## the reaction AlH(CH3)2Cl* → Al(CH3)2Cl* + H* on Al-terminated Al3Ta(110)
rev-vdW-DF2 results
Al-H bond length in the transition state (breaking bond): 2.83 Å
ν‡ (magnitude of the imaginary frequency, fixed slab): 388 cm^-1
ZPE correction to the forward barrier: -0.02 eV